At the r²SCAN+rVV10 level, TMG on clean Mo(110) (coverage 0.89 per nm², intact) (remark: at best metastable, as a reacted form is lower in r2SCAN+rVV10) shows a shortest bond from adsorbate Ga to surface Mo of 2.70 Å, a shortest bond from adsorbate C to surface Mo of 2.58 Å, a largest change in Ga-C bond length on adsorption of 0.073 Å and a largest change in C-H bond length on adsorption of 0.034 Å.